First-principles data

optB88-vdW//rev-vdW-DF2 run on CH₃C(C)CCH₂* → CH₃CC* + CH₂C* on Ru/Si-terminated RuSi(110) with the CsCl structure (remark: not checked against measurements) finished: energy of reaction with all species adsorbed separately = 0.50 eV
RPBE//rev-vdW-DF2 run on the reaction chain-C6* → CCCC* + C2* on Ru(0001), chain-C6: a chain of bare carbon atoms (remark: not checked against measurements) finished: energy of reaction with all species adsorbed separately = -0.03 eV